DFT results

amorphous InGaZnO4 (cooled at 3 K/ps), Zn atom (bonded to 5 O at 2.00 to 2.40 Å), defect-free, quenched sample 5 by r2SCAN meta-GGA (remark: such values missed their lab check; a learned potential made the glass) -> QCC C_Q for Zn-67 -22.1 MHz, EFG asymmetry parameter η 0.71
gaseous SiH3(SMe), name: (methanethiolato)silane by PBE0-D3(BJ)//ωB97X-D3(BJ) (remark: not checked against measurements; the ion is at best metastable) -> AEA to a weakly bound anionic complex of fragments -0.09 eV, vertical photodetachment energy of the anion (loosely associated fragments) 3.16 eV
a-SiO2 with OH:Si = 1:6 (Si36O75H6 cell), one HF molecule, lowest-energy site in one cell, centered 1.65 Å from the nearest atom of the pristine glass, shortest contact H–O 1.55 Å by rev-vdW-DF2 on r2SCAN+rVV10 geometries (remark: not checked against measurements; the glass is a bond-switching model) -> dissolution energy (referenced to the free gas, negative if favorable) -0.64 eV
atomic Cu adsorbed on Al-terminated θ-CuAl2(001) precovered with 6.8 CH3 per nm², A = 1.46 nm² by optB88-vdW//rev-vdW-DF2 (remark: the same calculation in rev-vdW-DF2 missed its lab check on clean surfaces; the surface itself rearranges; the layer rearranges into a higher form than its reference, and a lower one may exist; an adsorbed atom has sunk below the surface) -> ΔE_form vs. Cu(s) -0.01 eV, adsorption energy penalty vs. the clean surface (positive = weaker binding) -0.37 eV
conversion of [Sn(NH3)(H2O)5]²⁺ to [Sn(NH3)2(H2O)2]²⁺ in water with uptake of one NH3 and loss of 3 H2O by LC-ωPBE-D3(BJ)/SMD//B3LYP-D4 with no outer waters (remark: the same calculation in ωB97M-V/SMD missed its lab check; the method's mean absolute error on like measurements is 8.8 log units) -> log K for binding at 25 °C 9.3
Sr–Ba pair (neutral atoms, isolated), most stable electronic state found, E = 0 for the dissociated atoms by scalar-relativistic Hartree-Fock (remark: not checked against measurements) -> pair interaction energy at an interatomic distance of 2.4 Å 4.692 eV, pair interaction energy at an interatomic distance of 2.6 Å 3.003 eV, pair interaction energy at an interatomic distance of 2.8 Å 2.026 eV, pair interaction energy at an interatomic distance of 3 Å 1.431 eV, pair interaction energy at an interatomic distance of 3.25 Å 0.962 eV, pair interaction energy at an interatomic distance of 3.5 Å 0.514 eV
CH3C(O)CC(CH3)O adsorbed on Ru/Si-terminated CsCl-type RuSi(110) by RPBE//rev-vdW-DF2 (remark: the same calculation in rev-vdW-DF2 missed its lab check) -> E_f [CH4(g)/H2O(g)/H2(g) reference] 6.58 eV
F-43m 3C-SiC with 0.926% Te occupancy of the C site (4.5×10²⁰ cm⁻³), neutral dopants in a periodic supercell, undoped r2SCAN lattice parameters, without SOC by r2SCAN meta-GGA (remark: not checked against measurements) -> rigid-band Fermi level above the CBM of the pristine host at the same electron density 0.468 eV, electronic density of states at E_F from the undoped band structure, rigidly filled with the same number of conduction electrons 3.1e+21 per eV per cm³
first transition state in the aqueous oxidation of the Si-Si bond of SiH2(OH)-SiH2F (a cluster model of silicon) by peracetic acid, 3 further explicit waters, etchant at 1 mol/L, multistep oxidation; at this point: Si-O forms and H transfer by B3LYP-D4/C-PCM -> r(Si–Si_leaving) 2.352 Å, modulus of the imaginary frequency ω_i 456 cm^-1
bare copper(111), reaction HfCpCl3 → HfCl3* + C5H5* (HfCpCl3 = trichloro(cyclopentadienyl)hafnium) at a full inhibitor layer of butanethiol (bound by BuSH → C4H9S* + ½ H2; 6.1 per nm²), surface cell area 1.48 nm², p = 10 Pa by transition-state theory on optB88-vdW//r2SCAN+rVV10 (remark: not checked against measurements; a surface atom is drawn up, over an unknown barrier; from a constrained structure, not a true saddle; its electronic state is in doubt; the final products' energy is unknown; with estimated vibrations) -> log₁₀ of the net reaction rate per surface site (s⁻¹) at 150 °C, side reactions ignored -44.7, log₁₀ of the net reaction rate per surface site (s⁻¹) at 250 °C, side reactions ignored -36.4, log₁₀ of the net reaction rate per surface site (s⁻¹) at 350 °C, side reactions ignored -30.7
tantalum metal [Im-3m, no. 229], uniaxial tension along [111] superimposed on a constant hydrostatic pressure of 8 GPa, other stress components relaxed, stress and strain relative to the hydrostatic state by GGA-PBEsol (remark: past the first instability in r2SCAN) -> true tensile stress σ at ε = 37.5% 34.2 GPa, true tensile stress σ at ε = 40% 32.3 GPa
SiH3 adsorbed on Si-terminated IrSi(011) (axes b < a < c) precovered with 3.2 (Cp) per nm², A = 1.57 nm² by optB88-vdW//rev-vdW-DF2 (remark: the same calculation in rev-vdW-DF2 missed its lab check on clean surfaces) -> ΔE_form (ref. SiH4(g) and H2(g)) -1.48 eV
β-Ga2O3 film (C2/m phase, (-201) orientation, free-standing, 6 cation layers), indexed using lattice parameters 12.2, 3.0 and 5.8 Å, applied biaxial strain of +2%, nothing adsorbed by r2SCAN+rVV10 (remark: not checked against measurements) -> cation-plane spacing d(1–2), numbered from the outermost plane, mean of top and bottom 1.323 Å, cation-plane spacing d(2–3), numbered from the outermost plane, mean of top and bottom 2.995 Å, cation-plane spacing d(3–4), numbered from the outermost plane, mean of top and bottom 1.797 Å
c-[CH(SiCl3)CHCHCHCH] adsorbed on TaSi2(10-12) with Si termination by optB88-vdW//rev-vdW-DF2 (remark: the same calculation in rev-vdW-DF2 missed its lab check) -> adsorption energy (negative values indicate binding) -1.28 eV, formation energy referenced to gas-phase HCl, SiH4, CH4 and H2 2.04 eV
amorphous SiO2 with a surface OH density of 4.1 nm⁻², surface O atom (bonded to H and Si, and to Ta of the adsorbate; donating an H bond to O; 0.1 Å below the adsorbate-free surface's top heavy atom) beside intact adsorbed TaF5, coverage 0.69 × 10¹⁴ cm⁻² by r2SCAN on r2SCAN+rVV10 geometries (remark: one small patch, and a learned potential made the glass; the surface is metastable, as it has a lower form) -> ground-state Bader charge of O -1.49 e, final-state Bader charge of O, including the core-hole charge -0.87 e
Cl-terminated Si(100)-(2×1) (one Cl per dimer atom), etch step Cl2(g) → Cl (on the site's neighbour Si) + Cl (on the site's own Si), with the surface's Si-Si parted (the first reaction of Cl2 near the Si-O back bond of (*O)(*Si)(*SiCl)SiCl; O inserted in one of its back bonds), in-plane cell area of 1.18 nm² by HSE06-D3(BJ)//r2SCAN+rVV10 (remark: its k-points omit Γ, so the gap may be too wide) -> calculated pre-reaction bandgap of the thin slab with surface states 2.16 eV, slab HOMO energy vs. vacuum before the reaction step -6.61 eV, lowest unoccupied orbital energy of the initial slab on the absolute vacuum scale -4.45 eV, calculated HOMO–LUMO gap of the thin slab at the transition state, including surface states 1.70 eV, calculated E_g of the thin slab with adsorbed products, surface states included 2.12 eV
clean RuAl(110), surface Ru atom (bonded to 6 Al and 4 Ru, and to Si of the adsorbate; level with the adsorbate-free surface's top heavy atom) beside intact adsorbed Si(OEt)4, coverage 1.00 × 10¹⁴ cm⁻² by PBEsol ΔSCF on r2SCAN+rVV10 geometries (remark: its lab check passed, but had no case like this; at best metastable, as a reacted form is lower) -> Ru 3d5/2 chemical shift referenced to the substrate's own Ru 3d5/2 line 0.04 eV
first intermediate in the aqueous cleavage of the Si-Si bond of SiHF2-SiH3 (a cluster model of silicon) by HF2⁻, 3 further explicit waters, etchant at 1 mol/L, associative path; at this point: adduct by ωB97M-V/SMD//B3LYP-D4 -> WBI of the Si–Si bond to the leaving group 0.92, IAO charge on the central Si atom 1.34 e, IAO charge on the leaving Si 0.28 e
cubic gallium(III) arsenide, V_Ga-H_i complex, charge -1, spin 1/2, about Cs symmetry, nucleus: As with 4 Ga at 2.45 to 2.47 Å, 4.14 Å from the atom with the most spin, mean of 2 alike by DD-PBE0 on HSE06 geometries (remark: probably depends on the cell's size; the isotropic part lacks core polarization) -> A_iso(⁷⁵As) 5.45 MHz, b(⁷⁵As) (anisotropic hf term, A∥ = a + 2b) 10.1 MHz
H2 on Ru(0001) precovered with 1.9 ethylbenzene molecules per nm², 1.59 nm² cell, PhEt: ethylbenzene by rev-vdW-DF2 (remark: this method missed its lab check on clean surfaces; an adsorbed state may be short-lived) -> adsorption energy (negative values indicate binding) -0.42 eV
clean (001) surface of C54-TiSi2, reaction Ru(tmm)(CO)3 → Ru(tmm)(CO)2* + CO* (Ru(tmm)(CO)3 = tricarbonyl(trimethylenemethane)ruthenium) at a full inhibitor layer of aniline (bound by aniline → C6H6N* + H*; 4.5 per nm²), supercell area of 1.57 nm² by optB88-vdW//r2SCAN+rVV10 (remark: not checked against measurements; from a constrained structure, not a true saddle; the inhibitors move aside, over an unknown barrier; the slab has a lower form) -> energy of the transition state with respect to the separated reactants 4.38 eV, activation energy from the adsorbed state 4.90 eV, transition-state destabilization by the inhibitor (positive if raised), inhibited minus uninhibited surface at their respective best sites 6.56 eV
180° ferroelectric domain wall lying in the (11-20) plane of wurtzite AlN, armchair 180° wall, a-lattice strained biaxially by -3%, ⊥ P_s by r2SCAN meta-GGA (remark: not checked against measurements) -> DW energy 327.5 mJ/m², energy barrier for domain-wall motion by one step, per unit area 413.3 mJ/m², polarization difference across the domain wall 298.6 μC/cm2
substitutional Si on Al sites at the RuAl(110)/TiN(111) interface (N-terminated TiN), 1.64 nm² of interface per solute atom, surface cell ratio 13:21, relative rotation 11.3°, residual TiN strain 1.7% / -1.2% by RPBE (remark: not checked against measurements; an idealized interface, with no sites tried inside the TiN) -> segregation energy at the most stable site, relative to a substitutional site in bulk RuAl (negative = favorable segregation) 0.02 eV
elementary step CH3NC* + * → CH3N* + C* on Mo(321) by harmonic transition-state theory on rev-vdW-DF2 (remark: this method missed its lab check on barriers) -> log₁₀ of the forward rate constant k_f (s⁻¹) at 200 °C 4.9, log₁₀ of the forward rate constant k_f (s⁻¹) at 300 °C 6.3, log₁₀ of the forward rate constant k_f (s⁻¹) at 400 °C 7.3, log10(k_rev/s⁻¹) at 300 °C, per site at unit coverages 0.3